First-principles data

With RPBE, we obtain for diffusion of silver along the Σ5 (310)[001] symmetrical tilt grain boundary in body-centered cubic molybdenum (remark: the same calculation in r2SCAN missed its lab check) an energy difference between substitutional Ag and the most stable state of Ag there of 0.00 eV and a relative stability of the Ag interstitial/interstitialcy (energy above the lowest-energy Ag state there) of 1.73 eV.